Computed values

formula & space group & case & theory & enthalpy of formation [eV atom⁻¹] & measured \\
\hline
hexagonal Ti$_{8}$Mo$_{8}$C$_{16}$H & P$\bar{6}$m2 & spin polarization neglected & DFT (r2SCAN) & -0.57 & - \\
tetragonal thallium silver hafnium telluride (Tl$_{2}$Ag$_{2}$HfTe$_{4}$) & P4$_{2}$/mcm & - & r2SCAN+rVV10 & -0.45 & - \\
orthorhombic Cu$_{3}$SeI$_{2}$ & Imm2 & - & DFT (r2SCAN) & -0.19 & - \\
trigonal Ti$_{4}$Pt$_{13}$Au$_{3}$ intermetallic & P$\bar{3}$m1 & - & DFT (r2SCAN) & -0.70 & - \\
La2Pb5Sn3 & Cmmm & - & DFT (r2SCAN) & -0.42 & - \\
Y2WO6 & P212121 & - & hybrid DFT (HSE06) & -3.13 & Y2WO6 (P2/c): formation enthalpy -2929 kJ/mol \\
orthorhombic NaLi$_{8}$Co$_{12}$Al$_{15}$ intermetallic & Cmmm & - & DFT (r2SCAN) & -0.36 & - \\
trigonal sodium barium zirconium nitride (Na$_{6}$Ba$_{3}$Zr$_{26}$N$_{39}$) & P3 & - & DFT (r2SCAN) & -1.61 & - \\
orthorhombic yttrium germanide (YGe$_{2}$) & Cmcm & - & DFT (r2SCAN) & -0.66 & - \\
orthorhombic Li$_{2}$MnP$_{4}$O$_{12}$ & Pnma & - & r2SCAN+U & -2.49 & - \\
monoclinic sodium copper chloride (Na$_{4}$CuCl$_{5}$) & C2/m & - & DFT (r2SCAN) & -1.77 & - \\
wolframite-type ScTaO$_{4}$ & P2/c & - & DFT (r2SCAN) & -3.49 & - \\
tetragonal Ti$_{5}$AlPb$_{2}$ intermetallic & P4/mmm & - & DFT (r2SCAN) & -0.08 & - \\
trigonal barium strontium vanadium oxide (Ba$_{3}$Sr$_{2}$V$_{3}$O$_{13}$) & P$\bar{3}$ & - & DFT (r2SCAN) & -3.06 & - \\
tetragonal NiPt$_{5}$ intermetallic & I4/mmm & - & DFT (r2SCAN) & -0.04 & - \\
BaPbBi4PdTiSi12O36 & P312 & - & DFT (r2SCAN) & -2.56 & - \\